First-principles data

formula  space group  method  result
Cu$_3$PO$_4$  I$\bar{4}$2m  DFT-r2SCAN  formation enthalpy -1.19 eV atom⁻¹
RaInP  Pnma  r2SCAN+rVV10  minimum indium–phosphorus bond distance d$_{min}$ 2.63 Å; minimum radium–phosphorus bond distance d$_{min}$ 3.27 Å